{"formula": "intermetallic Ta5Mo4", "sg": "P-3m1", "case": "Mn(Mo) center (next to 8 Ta), 1/16 substitution", "xc": "r²SCAN", "average DOS within approximately ±0.4 eV of the Fermi level [states/eV per atom]": 0.755}
{"formula": "La2Cu3Ge", "sg": "Fmmm", "case": "neutral Ge vacancy, 36-atom cell, from the pure elements", "xc": "r2SCAN+D3(BJ)", "defect formation enthalpy ΔHf [eV]": 2.4}
{"formula": "intermetallic Rh2In3", "sg": "P-3m1", "case": "(0001)-oriented surface, 10.9 Å thick film", "xc": "HSEsol", "calculated band-gap energy [eV]": 0.0}
{"formula": "Hf3Zn3N", "sg": "Fd-3m", "case": "In substituting for Hf, 1 in 12", "xc": "rev-vdW-DF2", "remark": "doubtful: it includes the strain energy of another functional's geometry", "substitution energy E_sub [eV]": 2.5}
{"formula": "intermetallic Pd4Au4Bi", "sg": "I4/mmm", "case": "(110)-oriented surface, 12.3 Å thick film", "xc": "r2SCAN+SOC", "work function φ [eV]": 5.1}
{"formula": "intermetallic BaIrIn2", "sg": "Cmcm", "case": "(110)-oriented surface, 8.2 Å thick film", "xc": "GGA-PBEsol", "work function φ [eV]": 3.9}
{"formula": "cobalt selenide CoSe", "sg": "P-3m1", "case": "neutral Co(i) center, Co-rich environment, 36 atoms per supercell", "xc": "rVV10", "defect formation enthalpy ΔHf [eV]": 1.1}
{"formula": "Mg7PTe8", "sg": "P1", "case": "middle pair", "xc": "HSE", "remark": "doubtful: a label or description may not fit the structure that was computed", "minimum P–P separation [Å]": 5.505}
{"formula": "stannite-type CdCu2S4Sn", "case": "Pd(Cu) center, 1/8 substitution", "xc": "HSE", "calculated maximum bandgap in the neighbourhood of the Fermi energy [eV]": 0.229, "calculated energy gap between occupied and unoccupied states [eV]": 0.000, "measured": "undoped CdCu2S4Sn (stannite, I-42m): band gap = 1.29 eV (direct)"}
{"formula": "GeNi6Sc4Si", "sg": "P-3m1", "xc": "r²SCAN", "average DOS within approximately ±0.4 eV of the Fermi level [states/eV per atom]": 0.562, "enthalpy of mixing ΔH_mix from the P63/mmc end members Sc2Ni3Si and Sc2Ni3Ge [meV/atom]": -1.207}
{"formula": "SSeSn", "case": "Sb(S) center in a sheet, 1/12 substitution", "xc": "HSE12", "remark": "doubtful", "electron affinity χ [eV]": 5.3}
{"formula": "rubidium calcium chloride RbCa2Cl5", "sg": "Immm", "case": "(100)-oriented surface, 8.4 Å thick film", "xc": "HSE12", "calculated band-gap energy [eV]": 6.2}
{"formula": "sodium oxide NaO", "sg": "Immm", "case": "(010)-oriented surface, 19.4 Å thick film", "xc": "HSE", "electron affinity χ [eV]": 1.7}
{"formula": "intermetallic InAu3Sn", "sg": "Pmmn", "case": "(001)-oriented surface, 9.8 Å thick film", "xc": "r²SCAN", "work function φ [eV]": 4.4}
{"formula": "SrTeF6", "sg": "C2/m", "xc": "r²SCAN", "frequency of the lowest Γ-point optical mode (negative values denote imaginary frequencies) [cm⁻¹]": -25.22}
{"formula": "ZnAs2", "sg": "P43212", "case": "Hg substituting for Zn, 1 in 16", "xc": "r²SCAN", "lattice parameter a [Å]": 5.394, "cell parameter along the c axis [Å]": 19.43, "average distance from the dopant site to its 4 nearest neighbors [Å]": 2.614, "change in average atomic volume [%]": 1.027}
{"formula": "FePd6In", "sg": "P4/mmm", "case": "Zn substituting for In, 1 in 4", "xc": "GGA-PBEsol", "lattice parameter a [Å]": 3.887, "cell parameter along the c axis [Å]": 7.743, "average distance from the dopant site to its 12 nearest neighbors [Å]": 2.754, "change in average atomic volume [%]": -1.196}
{"formula": "platinum tin vanadium selenide PtSnV2Se8", "sg": "C2/m", "case": "atomically thin sheet, layer number N = 1", "xc": "r2SCAN+D3(BJ)", "remark": "doubtful: it includes the strain energy of another functional's geometry", "ΔEf [eV atom⁻¹]": -0.5}
{"formula": "β-O4SiSr2", "sg": "P2_1/c", "case": "Nb(Si) center, 1/4 substitution", "xc": "TASK", "total spin moment ms of the cell [μB]": 1.001, "maximum local spin moment [μB]": 0.591}
{"formula": "intermetallic Ba4Al", "sg": "I4/m", "xc": "GGA-PBEsol", "average DOS within approximately ±0.4 eV of the Fermi level [states/eV per atom]": 1.104}
{"formula": "intermetallic TiPd2Zn", "sg": "I4/mmm", "xc": "PET-MAD-S 1.6 (machine-learned potential)", "G_VRH [GPa]": 62.07, "VRH Young's modulus [GPa]": 162.8, "single-crystal elastic constant C11 [GPa]": 190.0, "single-crystal elastic constant C12 [GPa]": 112.1, "single-crystal elastic constant C13 [GPa]": 121.8, "single-crystal elastic constant C33 [GPa]": 204.4}
{"formula": "intermetallic Ti2TaCo3", "sg": "P4/mmm", "case": "(101)-oriented surface, 8.2 Å thick film", "xc": "r²SCAN", "⟨dNN⟩ [Å]": 2.425, "slab thickness d between the centres of the outermost atoms [Å]": 7.300, "minimum nearest-neighbour distance [Å]": 2.365}
{"formula": "Si2GeSn", "sg": "P2/m", "xc": "HSE", "remark": "doubtful: it includes the strain energy of another functional's geometry", "ΔEf [eV atom⁻¹]": 0.1}
{"formula": "L12 TaRh3", "sg": "Pm-3m", "case": "Mn substituting for Ta, 1 in 8", "xc": "r²SCAN", "lattice parameter a [Å]": 3.859, "average distance from the dopant site to its 12 nearest neighbors [Å]": 2.736, "change in average atomic volume [%]": -0.372}
{"formula": "magnesium antimonide Mg5Sb", "sg": "Cmmm", "case": "Sn(Mg) center (site 2 of 3), 1/30 substitution", "xc": "r2SCAN+rVV10", "average DOS within approximately ±0.4 eV of the Fermi level [states/eV per atom]": 0.384}
{"formula": "InAlPSb", "sg": "R3m", "case": "neutral P vacancy (next to 3 Al and 1 In), 32-atom cell", "xc": "SOGGA", "calculated energy gap between occupied and unoccupied states [eV]": 0.000}
{"formula": "lanthanum yttrium sulfide LaYS2", "sg": "R-3m", "case": "neutral V(La) center, 28-atom supercell, referenced to the pure elements", "xc": "MS0", "remark": "doubtful: it includes the strain energy of another functional's geometry", "defect formation enthalpy ΔHf [eV]": 1.4}
{"formula": "Hf2ZnC", "sg": "R-3m", "case": "(11-20) surface, 8.1 Å film", "xc": "r2SCAN+D3(BJ)", "work function φ [eV]": 3.3}
{"formula": "hafnium gold gallium nitride Hf4AuGaN2", "sg": "P-6m2", "xc": "r2SCAN+SOC", "average DOS within approximately ±0.2 eV of the Fermi level [states/eV per atom]": 0.317}
{"formula": "intermetallic CrAl", "case": "thin film exposing the (110) face, roughly 11 Å in thickness, outermost Al sites occupied by In", "xc": "WC", "remark": "doubtful", "net magnetic moment μ [μB/atom]": 0.2}
{"formula": "La2AuCu4Sn3", "sg": "C222", "case": "Fe substituting for Cu (site 1 of 3), 1 in 12", "xc": "GGA-PBEsol", "substitution energy E_sub [eV]": 0.8}
{"formula": "yttrium iridium aluminum silicide YIrAl4Si2", "sg": "P4/mmm", "case": "Ni(Ir) center, 1/4 substitution", "xc": "r²SCAN", "substitution energy E_sub [eV]": 1.4}